First-principles data

| formula | case | functional | remark | result |
|---|---|---|---|---|
| HfF4(-111) | ligand transfer F* + Hhfac → hfac* + HF, which hands hfac to a top Hf atom (originally bonded to 6 F), 1.78 nm² cell | rev-vdW-DF2//r²SCAN+rVV10 | not checked against measurements | energy of the most strongly bound state found (relative to the separated reactants) -1.13 eV; reaction energy (from the most strongly bound state found to the separated products) 0.77 eV |
| InF3(01-12) | ligand transfer F* + GeCl4 → Cl* + GeFCl3, which hands Cl to a top In atom (originally bonded to 6 F), 1.17 nm² cell | HSE06-D3(BJ)//r²SCAN+rVV10 | not checked against measurements | energy of the most strongly bound state found (relative to the separated reactants) -0.98 eV; reaction energy (from the most strongly bound state found to the separated products) 0.71 eV |
| fivefold site on the (01-12) surface of GaF₃ | ligand transfer F* + NbCl5 → Cl* + NbFCl4, which hands Cl to a top Ga atom (originally bonded to 5 F), 2.01 nm² surface cell | HSE06-D3(BJ)//r²SCAN+rVV10 | not checked against measurements | energy of the most strongly bound state found (relative to the separated reactants) -2.22 eV |
| fluorinated In₂O₃(111) surface of the bixbyite phase at a F coverage of 3.4 nm⁻² | ligand transfer F* + BCl3 → Cl* + BFCl2, which hands Cl to a top In atom (originally bonded to 3 O and 3 F), 1.78 nm² surface cell | r²SCAN+rVV10 | not checked against measurements | energy of the most strongly bound state found (relative to the separated reactants) -3.03 eV; reaction energy (from the most strongly bound state found to the separated products) 2.03 eV |
| (0001) LaF₃ | ligand transfer F* + GaCl3 → Cl* + GaFCl2, which hands Cl to a top La atom (originally bonded to 9 F), 1.33 nm² surface cell | HSE06-D3(BJ)//r²SCAN+rVV10 | not checked against measurements | energy of the most strongly bound state found (relative to the separated reactants) -1.98 eV; reaction energy (from the most strongly bound state found to the separated products) 2.11 eV |
| α-AlF3(01-12) at its fivefold site | ligand transfer F* + Al(CH3)3 → CH3* + AlF(CH3)2, which hands CH3 to a top Al atom (originally bonded to 5 F), 1.92 nm² cell | RPBE//r²SCAN+rVV10 | not checked against measurements | energy of the most strongly bound state found (relative to the separated reactants) -1.08 eV; reaction energy (from the most strongly bound state found to the separated products) 1.86 eV |
| amorphous Al2O3 with 7.2 F per nm² | ligand transfer F* + Zn(C2H5)2 → C2H5* + ZnF(C2H5), which hands C2H5 to a top Al atom (originally bonded to 2 O and 2 F), 1.11 nm² cell | rev-vdW-DF2//r²SCAN+rVV10 | not checked against measurements; one patch of a glass that a learned potential made; the surface is metastable, as it has a lower form | energy of the most strongly bound state found (relative to the separated reactants) -1.09 eV; reaction energy (from the most strongly bound state found to the separated products) 1.66 eV |